{"compound": "orthorhombic W2TiMoSe8", "space_group": "Pmm2, no. 25", "system": "at 0.5 GPa", "method": "PBE+D3(BJ)", "average volume per atom [Å³ per atom]": 20}
{"compound": "tetragonal CaAl2HfO6", "space_group": "P4/mmm, no. 123", "method": "PBEsol", "ΔEf [eV/atom]": -3.0}